First-principles data

When a nanosheet of MoTe2 is calculated with DFT (LDA), the E_vac − E_CBM is 3.94 eV.
When the (110) bronze-phase TiO2 surface (7.1 Å thick film) is calculated with RPBE, the E_vac − E_CBM is 4.25 eV. Measurements on TiO2 (phase not stated) find an electron affinity of 4.8 eV (single crystal, (110) face, derived from measured work function minus bulk Fermi level depth, UPS and conductivity).
When a sheet of H2Al2SO3 is calculated with vdW-DF-C09 (remark: doubtful), the E_vac − E_CBM is 0.99 eV.
We ran rVV10 on the (010) SnGeSi surface (Cm, monoclinic) (4.2 Å film with H-terminated surfaces) and found that its E_vac − E_CBM is 3.25 eV.
When a nanosheet of Sn3S3TeSe2 is calculated with DFT-PBEsol (remark: doubtful), the E_vac − E_CBM is 5.50 eV.
We ran HSE06@PBE on the (11-20) Cd2ZnTe3 surface (P3m1, trigonal) (6.9 Å thick film) and found that its E_vac − E_CBM is 3.56 eV.
We ran r2SCAN+D4 on a neutral Se vacancy defect (VSe) (next to 2 Bi and 4 Sb) in a sheet of BiSb3Se3Te3 (20-atom simulation cell) (remark: doubtful) and found that its E_vac − E_CBM is 4.01 eV.
When the (110) InSb-I surface (9.2 Å thick film) is calculated with LAK, the E_vac − E_CBM is 3.68 eV. When it is measured, the electron affinity is 4.59 eV (single crystal, (110) face, photoelectric threshold minus gap).
We ran HSEsol on a nanosheet of HfZrSSe2Te and found that its E_vac − E_CBM is 4.87 eV.
We ran DFT-PBEsol on a nanosheet of SbPO4 and found that its E_vac − E_CBM is 2.30 eV.
When a sheet of In3Al2GaSe4Te2 is calculated with DFT-PBEsol, the E_vac − E_CBM is 4.02 eV.
We ran DFT (LDA) on a nanosheet of WSSe (Cm, monoclinic) (1 layer thick) (remark: doubtful) and found that its E_vac − E_CBM is 3.95 eV.
We ran DFT-PBEsol on the (10-10) B4 MgS surface (7.0 Å thick film) and found that its E_vac − E_CBM is 3.25 eV.
We ran PBE+D3(BJ) on a sheet of WMoS4 (Pmmn) (2 layers) and found that its E_vac − E_CBM is 4.09 eV.
We ran PBE+D3(BJ) on a nanosheet of WTeS (C2/m, monoclinic) (1 layer thick) and found that its E_vac − E_CBM is 3.43 eV.
We ran PBE+D3(BJ) on a sheet of 3R-WS2 (R3m) (1 layer) and found that its E_vac − E_CBM is 3.76 eV.
When the (11-20) surface of ZnSiN2 (R3m) (7.7 Å film) is calculated with DFT (LDA), the E_vac − E_CBM is 4.42 eV.
We ran DFT (r2SCAN) on the (100) surface of AlNbO4 (P21) (9.7 Å film) and found that its E_vac − E_CBM is 4.78 eV.
When the (11-20) CdGeN2 surface (P3m1, trigonal) (9.8 Å thick film) is calculated with WC, the E_vac − E_CBM is 4.79 eV.
When the (10-10) wurtzite AlAs surface (7.0 Å thick film) is calculated with DFT (r2SCAN), the E_vac − E_CBM is 3.72 eV. As measured, AlAs (zincblende, F-43m) has an electron affinity of 3.51 eV (298 K).
When a nanosheet of AlCl3 is calculated with HSE03, the E_vac − E_CBM is 2.10 eV.
When a nanosheet of PdSeO3 is calculated with DFT-PBE, the E_vac − E_CBM is 4.28 eV.
We ran PBE+D2 on the (110) Li4NH surface (I4_1/a, tetragonal) (5.1 Å thick film) and found that its E_vac − E_CBM is 1.66 eV.
We ran HSE06@PBE on a nanosheet of MgSn3O4 (I4mm, tetragonal) (1 layer thick) (remark: doubtful) and found that its E_vac − E_CBM is 1.74 eV.
When the (110) surface of Al3Sb2P (Cmc21) (12.5 Å film) is calculated with SCAN, the E_vac − E_CBM is 3.89 eV.
We ran DFT (LDA) on the (110) surface of ThSiO4 (I41/amd) (12.6 Å film) and found that its E_vac − E_CBM is 3.15 eV.
We ran DFT (r2SCAN) on a nanosheet of In8Te4SeS3 (remark: doubtful) and found that its E_vac − E_CBM is 4.02 eV.
We ran WC on a nanosheet of ordered Mo0.75W0.25Se2 and found that its E_vac − E_CBM is 3.82 eV.
We ran DFT (r2SCAN) on a nanosheet of H2P2ZrO6 (P-3m1, trigonal) (N = 2 layers) and found that its E_vac − E_CBM is 1.99 eV.
When the (010) surface of CsRbSiBrI5 (Imm2) (7.9 Å film) is calculated with HSE06@PBE, the E_vac − E_CBM is 4.74 eV.
We ran DFT (r2SCAN) on the (100) Sr2GaTaO6 surface (I4/m, tetragonal) (5.5 Å thick film) and found that its E_vac − E_CBM is 1.20 eV.
When a nanosheet of LiBiCl4 (C2/m, monoclinic) (N = 2 layers) is calculated with r2SCAN+rVV10, the E_vac − E_CBM is 4.50 eV.